DFT results

When V₂MoO₈ (space group #35) (+2% biaxial strain in the (010) plane) is calculated with evGW0@PBEsol, the calculated lowest direct band-gap energy E_dir is 2.966 eV. We ran PBEsol on MgZn₄STe₄ (space group #119) (+4.5% uniaxial strain along [110]) and found that its calculated energy band gap is 1.15 eV.